Calculations on BiAgF4 [I41/amd] (+2.4% biaxial strain in the (001) plane) with DFT-r2SCAN yield an E(ε) − E(0) of 6.293 meV/atom and a ⟨σ∥⟩ (tension positive) of 2.742 GPa.

With rVV10, we obtain for Bi2OS2 [P4/nmm] (+3% biaxial strain in the (001) plane) an E(ε) − E(0) of 19.65 meV/atom and a ⟨σ∥⟩ (tension positive) of 4.418 GPa.

With GFN1-xTB (tight binding), we obtain for GaInAsP [P-4m2] (+1.5% uniaxial strain along [001], other dimensions held) an E(ε) − E(0) of 1.549 meV/atom and a uniaxial stress (tension positive) of 1.342 GPa.

Calculations on InGaAl2N4 [R3m] (-2.4% biaxial strain in the (0001) plane) with DFT (LDA) yield an E(ε) − E(0) of 18.38 meV/atom and a ⟨σ∥⟩ (tension positive) of -10.65 GPa.

Calculations on RuCo2NiSi8 [P4/mmm] (+1% biaxial strain in the (001) plane) with DFT-PBEsol yield an E(ε) − E(0) of 0.833 meV/atom and a ⟨σ∥⟩ (tension positive) of 0.949 GPa.

With DFT-PBEsol, we obtain for hexagonal La2O3 [P-3m1] (+1.6% biaxial strain in the (10-10) plane) an E(ε) − E(0) of 2.759 meV/atom and a ⟨σ∥⟩ (tension positive) of 1.846 GPa.

Calculations on InGaBAlP4 [Pm] (-3.6% uniaxial strain along [001]) with DFT (LDA) yield an E(ε) − E(0) of 11.64 meV/atom and a uniaxial stress (tension positive) of -5.412 GPa.

Calculations on Cu2PdFe [P4mm] (+1% uniaxial strain along [100]) with EAM (force field) yield an E(ε) − E(0) of 0.109 meV/atom and a uniaxial stress (tension positive) of 0.263 GPa.